SnGaO₃ (P-31m); DD-RSH-CAM with spin-orbit coupling; calculated band gap: 4.08 eV
InAgS₂ (Pna2₁); DD-r2SCANH with spin-orbit coupling; calculated band gap: 1.91 eV [experiment: band gap = 1.96 eV (orthorhombic, single crystal)]